compound & case & functional & remark & result \\
\hline
MoTe$_{2}$(001) [P2$_{1}$/m]/In$_{2}$Si$_{2}$O$_{7}$(010) [C2/m] interface & - & r2SCAN+rVV10 with HSE06 band edges & this method failed a lab check: a barrier's change between two metals on one substrate & electron barrier 2.49 eV; hole barrier 2.29 eV \\
HfNi$_{2}$Ga on AlN(000$\bar{1}$) & - & r2SCAN with HSE06 band edges & this method failed its lab check & electron barrier 2.31 eV; hole barrier 3.30 eV \\
Gd$_{3}$Si$_{5}$ on Si(100), with interfacial Sb & - & r2SCAN with HSE06 band edges & this method failed its lab check; 4f levels left out & electron barrier 0.51 eV; hole barrier 0.61 eV \\
Mg$_{2}$Y on GaN(0001) & - & r2SCAN with HSE06 band edges & this method failed its lab check & electron barrier -0.52 eV; hole barrier 3.67 eV \\
AuCu on AlGaN$_{2}$(000$\bar{1}$) & - & r2SCAN with HSE06 band edges & this method failed its lab check & electron barrier 3.53 eV; hole barrier 0.65 eV \\
TiCu on AlP(001) & - & r2SCAN with HSE06 band edges & this method failed its lab check & electron barrier 0.66 eV; hole barrier 1.60 eV \\
SrSn(001) [Cmcm]/Na$_{2}$Se(110) [Fm$\bar{3}$m] interface & - & r2SCAN+rVV10 with HSE06 band edges & this method failed a lab check: a barrier's change between two metals on one substrate & electron barrier 0.41 eV; hole barrier 2.54 eV \\
Al(100) [Fm$\bar{3}$m]/Cu$_{2}$ZnSnSe$_{4}$(100) [I$\bar{4}$] interface & - & r2SCAN+rVV10 with HSE06 band edges & this method failed a lab check: a barrier's change between two metals on one substrate & electron barrier 0.20 eV; hole barrier 0.57 eV \\
PdAs2 on 3C-SiC(001) & - & r2SCAN with HSE06 band edges & this method failed its lab check & electron barrier 0.72 eV; hole barrier 1.50 eV \\
Re(0001) on a HfO$_{2}$(101) (tetragonal zirconia structure) substrate & - & r2SCAN+rVV10 with HSE06 band edges & - & electron barrier 2.32 eV \\
CuAl(10$\bar{1}$) [C2/m]/B$_{4}$C(010) [Cm] interface & - & r2SCAN+rVV10 with HSE06 band edges & this method failed a lab check: a barrier's change between two metals on one substrate & electron barrier 1.96 eV; hole barrier 1.83 eV \\
NiAs on β-Ga2O3(100) & - & r2SCAN with HSE06 band edges & this method failed its lab check & electron barrier 1.33 eV; hole barrier 2.85 eV \\
Te in place of Si at the interface of C49-TiSi2(131) on Si(111) & 1.3×10¹⁴ per cm² & HSE06 & an idealized interface; the same calculation in r2SCAN failed its lab check & electron barrier 0.42 eV; hole barrier 0.73 eV \\
YIn$_{3}$ on AlGaN$_{2}$(000$\bar{1}$) & - & r2SCAN with HSE06 band edges & this method failed its lab check & electron barrier 0.80 eV; hole barrier 3.38 eV \\
amorphous Ge$_{0.8}$Ti$_{0.2}$O$_{2}$/Si & - & r2SCAN with hybrid band edges & a learned potential made the glass; this method failed its lab check & electron barrier 1.458 eV; hole barrier 4.144 eV \\
Fm-3m PaN(100) on P42/nmc HfO2(001) & - & r2SCAN+rVV10 with HSE06 band edges & this method failed a lab check: a barrier's change between two metals on one substrate & electron barrier 0.52 eV; hole barrier 5.78 eV \\
Sb(0001) on an YF$_{3}$(001) (β-YF3 type) substrate & - & r2SCAN+rVV10 with HSE06 band edges & - & electron barrier 4.50 eV \\
SmRh(110) [Pm$\bar{3}$m]/CaZn$_{2}$P$_{2}$(0001) [P$\bar{3}$m1] interface & - & r2SCAN+rVV10 with HSE06 band edges & this method failed a lab check: a barrier's change between two metals on one substrate; 4f levels left out & electron barrier 0.54 eV; hole barrier 0.96 eV \\
Sb(0001) on a HfO$_{2}$($\bar{1}$11) (baddeleyite structure) substrate & - & r2SCAN+rVV10 with HSE06 band edges & - & electron barrier 2.01 eV \\
Si→Bi substitution at the Y$_{3}$Si$_{5}$(0001)/Si(111) junction interface & 1.3×10¹⁴ cm⁻² & HSE06 & a lone dopant may differ; an idealized interface; the same calculation in r2SCAN failed its lab check & electron barrier 0.07 eV; hole barrier 1.08 eV \\
CaSi on Si(111), with interfacial Ba & - & r2SCAN with HSE06 band edges & this method failed its lab check & electron barrier 0.71 eV; hole barrier 0.41 eV \\
ML GeSe on a Rh(100) electrode & - & r2SCAN+rVV10 with HSE06 band edges & the sheet didn't stay whole; this method failed a lab check: a barrier's change between two contacts, against spectra & electron barrier 0.628 eV; hole barrier 1.242 eV \\
TiB on α-Ga$_{2}$O$_{3}$(11$\bar{2}$0) & - & r2SCAN with HSE06 band edges & this method failed its lab check & electron barrier -0.18 eV; hole barrier 4.81 eV \\
Y$_{3}$Ge$_{5}$ on diamond(110) & - & r2SCAN with HSE06 band edges & this method failed its lab check & electron barrier 4.12 eV; hole barrier 1.18 eV \\